[r2SCAN on HSE06 geometries] m-hafnium oxide, titanium–carbon defect pair (Ti_{Hf}–C_{O}), charge +1, spin 1/2, on the O site with 3 Hf at a mean 2.08 Å, about C1 symmetry, nucleus: Hf with 6 O at 2.04 to 2.24 Å and 1 C at 2.36 Å, 2.36 Å from the atom with the most spin (remark: hardly checked against measurements for such a metal; this charge is never the stable one; the isotropic part lacks core polarization): isotropic ¹⁷⁷Hf hyperfine coupling a = 7.15 MHz, axial ¹⁷⁷Hf hyperfine coupling b (A∥ = a + 2b) = 1.78 MHz